Within r²SCAN+rVV10, Fd3̄m MgAl₂O₄(110) on Fm3̄m CsF(110), coincidence cell 2 is found to have a work of separation of 0.982 J/m², a shortest distance across of 1.77 Å and an interface dipole of 2.90 eV.
Within r²SCAN+rVV10, F4̄3m CdS(110) on Pnma ScAlO₃(100) is found to have a work of separation of 0.693 J/m², a shortest distance across of 2.18 Å and an interface dipole of 0.752 eV.
Fd3̄m ZnRh₂O₄(100) on Imma Zn₂SnO₄(001) [spinel (100)] was studied in r²SCAN+rVV10, where its work of separation equals 1.59 J/m², its shortest distance across equals 1.89 Å and its interface dipole equals 0.327 eV.
Within r²SCAN+rVV10, C2/m Ga2O3(100) on Pm-3m BaSnO3(100) is found to have a work of separation of 1.99 J/m², a shortest distance across of 2.00 Å and an interface dipole of 0.611 eV.
P3̄m1 MgCl₂(0001) on Immm Rb₂PtS₂(011) was studied in r²SCAN+rVV10, where its work of separation equals 0.219 J/m², its shortest distance across equals 3.42 Å and its interface dipole equals 0.0112 eV.
Within r²SCAN+rVV10, P3̄m1 SrMg₂Bi₂(101̄1) on P3̄m1 BaMg₂Bi₂(101̄1) is found to have a work of separation of 0.953 J/m², a shortest distance across of 2.93 Å and an interface dipole of 0.173 eV.
Within r²SCAN+rVV10, Fm-3m Cu(111) on Fm-3m ZrC(100), fit 2 is found to have a work of separation of 2.38 J/m², a shortest distance across of 2.05 Å and a contact potential of 0.791 eV.
Fm3̄m CaF₂(110) on F4̄3m GaAs(110) was studied in r²SCAN+rVV10, where its work of separation equals 0.753 J/m², its shortest distance across equals 2.03 Å and its interface dipole equals -2.03 eV.
Within r²SCAN+rVV10, Fm3̄m Li₂O(111) on F4̄3m CuI(111)A is found to have a work of separation of 0.417 J/m², a shortest distance across of 1.94 Å and an interface dipole of -1.33 eV.
Within r²SCAN+rVV10, Fm3̄m Rh₂P(100) on Fm3̄m CaO(100) (remark: this method failed a lab check: work of separation) is found to have a work of separation of 1.30 J/m².
P-31m PbSb2O6(10-11) on Cmcm Al2TiO5(010) was studied in r²SCAN+rVV10, where its work of separation equals 1.18 J/m², its shortest distance across equals 1.82 Å and its interface dipole equals -0.144 eV.
Fd3̄m MgCu₂(100) on Fm3̄m ScAs(100) was studied in r²SCAN+rVV10, where its work of separation equals 1.65 J/m², its shortest distance across equals 2.30 Å and its contact potential equals -0.0187 eV.